InGaZnO4 (amorphous, quench rate = 270 K/ps), O atom (neighbours Ga at 1.86 Å (which has 4 O), In at 2.11 Å (3 O), In at 2.22 Å (5 O); 4.03 Å from the defect) at an O vacancy holding one H (charge 0; as H on metal; the missing O was bonded to 2 In and 1 Ga; nearest metals In at 2.0 Å, In at 2.1 Å, Ga at 2.2 Å, Ga at 3.4 Å and In at 3.5 Å) by LAK on r2SCAN geometries (remark: a learned potential made the glass; the structure isn't a minimum in HSE06; this form is never the stable one in HSE06) => Ns↑ − Ns↓ in the atom's PAW sphere 0.004 electrons, α minus β p-electron population in the atom's PAW sphere 0.049 electrons